Computed values

Mg2AgInSe4 in Cm by r2SCAN => ΔHf -1.0 eV per atom
Al2BPAs2 in P3m1 by r2SCAN => ΔHf -0.2 eV per atom
rhombohedral Ca3Ag2Al7 in R-3m by optB88-vdW (remark: doubtful: it includes the strain energy of another functional's geometry) => ΔHf -0.4 eV per atom
triclinic ZrTiZn4Al10 in P-1 by r2SCAN => ΔHf -0.2 eV per atom
rhombohedral BaNi2Si in R-3m by PBEsol => ΔHf -0.5 eV per atom
K2Cd2STeSe in Cm by r2SCAN => ΔHf -1.0 eV per atom
tetragonal Sc2InN3 in P4/nmm by PET-OMat-S (machine-learned potential) => ΔHf -1.2 eV per atom
monoclinic Ca6La3AlGa2N3 in C2/m by r2SCAN => ΔHf -0.8 eV per atom
hexagonal VAl5 in P6322 by r2SCAN => ΔHf -0.2 eV per atom
monoclinic W3Ag2 in C2/m by r2SCAN (remark: doubtful: it includes the strain energy of another functional's geometry) => ΔHf 0.7 eV per atom
monoclinic Ga2PSb in C2/m by PET-OMat-S (machine-learned potential) (remark: doubtful) => ΔHf 0.0 eV per atom
monoclinic AgAuNi6In2 in Cm by SevenNet-0 (machine-learned potential) => ΔHf 0.0 eV per atom
trigonal Pd2Ag7 in P-31m by LDA (remark: doubtful: it includes the strain energy of another functional's geometry) => ΔHf 0.0 eV per atom
trigonal SnTiPtSe6 in P312 by rev-vdW-DF2 => ΔHf -0.5 eV per atom
monoclinic Ge2SnCl8 in C2/m by HSE06 (remark: doubtful: it includes the strain energy of another functional's geometry) => ΔHf -0.8 eV per atom
filled skutterudite YFe4P12 by r²SCAN+rVV10 => ΔHf -0.6 eV per atom
rhombohedral Ga7AlP4As4 in R3m by TPSS (remark: doubtful: it includes the strain energy of another functional's geometry) => ΔHf -0.4 eV per atom
triclinic Ag2HgSnS2Se2 in P1 by PBEsol => ΔHf -0.2 eV per atom
BaIr in Pnma by PBEsol => ΔHf -0.1 eV per atom
hexagonal Mg3N2 in P63/mmc by SevenNet-0 (machine-learned potential) => ΔHf -0.7 eV per atom; vs lab value: Mg3N2 (cubic, Ia-3): formation enthalpy = -0.956 eV/atom
Ta2NbC3 in P-3m1 by PET-OMAD-S (machine-learned potential) => ΔHf -0.7 eV per atom
trigonal KBiS2 in P-3m1 by PET-OMAD-S (machine-learned potential) => ΔHf -0.8 eV per atom
tetragonal Sc5Ru4Rh in P4/mmm by optB88-vdW (remark: doubtful: it includes the strain energy of another functional's geometry) => ΔHf -0.7 eV per atom
orthorhombic CaSn2Bi2 in Cmcm by r2SCAN (remark: doubtful: it includes the strain energy of another functional's geometry) => ΔHf -0.2 eV per atom
tetragonal LaPd2GeSb in P4/nmm by LDA (remark: doubtful: it includes the strain energy of another functional's geometry) => ΔHf -0.9 eV per atom
hexagonal SrMgZn in P-6m2 by r2SCAN => ΔHf -0.1 eV per atom
tetragonal Fe2Al in I4/mmm by PBEsol (remark: doubtful: it relaxed to a cell whose proportions differ from the given one's by over 8%) => ΔHf -0.2 eV per atom
rhombohedral Cu2MoBr6 in R-3 by HSE06+D3(BJ) (remark: doubtful: it includes the strain energy of another functional's geometry) => ΔHf -0.7 eV per atom
tetragonal Pr2BiO2 in I4/mmm by SevenNet-0 (machine-learned potential) => ΔHf -2.6 eV per atom
hexagonal UCuGe in P-6m2 by PBEsol => ΔHf 0.0 eV per atom
hexagonal LaNi2Ga in P63/mmc by HSE06 (remark: doubtful: it includes the strain energy of another functional's geometry) => ΔHf -0.5 eV per atom
monoclinic Pt3Se4Te2 in Cm, sheet, 1L nanosheet by rVV10 => ΔHf -0.2 eV per atom